DFT results

With r2SCAN, we obtain for trigonal Zn<sub>3</sub>Cd<sub>3</sub>Se<sub>5</sub>Te (P3m1) ((0001)-plane biaxial strain: +1.6%) (remark: doubtful: two programs disagree under PBEsol) a reciprocal of the direction-averaged inverse hole effective mass of 0.317 m₀.

With r2SCAN, we obtain for cubic intermetallic Rh<sub>7</sub>Ag (Fm-3m) a density of states within about 0.2 eV of the Fermi energy of 1.458 states/eV per atom, a shear modulus (VRH average) of 123.4 GPa, a polycrystalline Young's modulus (Hill) of 318.2 GPa, an elastic stiffness constant C<sub>11</sub> of 363.1 GPa, an elastic stiffness constant C<sub>12</sub> of 195.4 GPa and an elastic stiffness constant C<sub>44</sub> of 159.9 GPa.